Task: estimate the r2SCAN meta-GGA result for orthorhombic Ba2Ag5In4 (space group Fmmm).
Answer: occupation n_5p per In atom 2.6 and EF-referenced center of mass of the occupied In 5p partial DOS -2.48 eV

Task: estimate the r2SCAN meta-GGA result for Sc4Ni3Pt (space group R-3m).
Answer: occupation n_3d per Sc atom 1.9, EF-referenced center of mass of the occupied Sc 3d partial DOS -2.39 eV, occupation n_3d per Ni atom 8.9, EF-referenced center of mass of the occupied Ni 3d partial DOS -2.02 eV, occupation n_5d per Pt atom 9.0 and EF-referenced center of mass of the occupied Pt 5d partial DOS -4.16 eV

Q: What does r2SCAN+U give for tetragonal Ra2La2Cu2Ti2O11 (space group P4/mmm)?
A: The occupation n_5d per La atom is 1.1, the centroid of the occupied La 5d PDOS (E_VBM = 0) is -2.83 eV, the occupation n_4f per La atom is 0.2, the centroid of the occupied La 4f PDOS (E_VBM = 0) is -1.66 eV, the occupation n_3d per Cu atom is 9.2 and the centroid of the occupied Cu 3d PDOS (E_VBM = 0) is -3.62 eV.

Task: estimate the r2SCAN+rVV10 result for rhombohedral Li2PbSnCl6 (space group R3).
Answer: occupation n_6s per Pb atom 1.9, centroid of the occupied Pb 6s PDOS (E_VBM = 0) -6.31 eV, occupation n_6p per Pb atom 1.2, occupation n_5s per Sn atom 1.9, centroid of the occupied Sn 5s PDOS (E_VBM = 0) -4.17 eV and occupation n_5p per Sn atom 1.3

Q: What does r2SCAN+rVV10 give for cubic La3GdO (space group Pm-3m)?
A: The occupation n_5d per La atom is 2.1, the EF-referenced center of mass of the occupied La 5d partial DOS is -1.25 eV, the occupation n_4f per La atom is 0.1, the EF-referenced center of mass of the occupied La 4f partial DOS is -1.74 eV, the occupation n_5d per Gd atom is 2.0 and the EF-referenced center of mass of the occupied Gd 5d partial DOS is -0.92 eV.

Task: estimate the r2SCAN meta-GGA result for hexagonal TiCuAl (space group P-62m).
Answer: occupation n_3d per Ti atom 3.0, EF-referenced center of mass of the occupied Ti 3d partial DOS -1.70 eV, occupation n_3d per Cu atom 9.6, EF-referenced center of mass of the occupied Cu 3d partial DOS -3.87 eV, occupation n_3p per Al atom 2.6 and EF-referenced center of mass of the occupied Al 3p partial DOS -3.26 eV

Task: estimate the r2SCAN meta-GGA result for cubic Ni3PdO (space group Pm-3m).
Answer: occupation n_3d per Ni atom 8.7, EF-referenced center of mass of the occupied Ni 3d partial DOS -1.82 eV, occupation n_4d per Pd atom 9.4, EF-referenced center of mass of the occupied Pd 4d partial DOS -2.78 eV, occupation n_2p per O atom 5.0 and EF-referenced center of mass of the occupied O 2p partial DOS -8.23 eV

Task: estimate the r2SCAN meta-GGA result for hexagonal Gd2CI (space group P63/mmc).
Answer: occupation n_5p per I atom 5.2 and EF-referenced center of mass of the occupied I 5p partial DOS -5.49 eV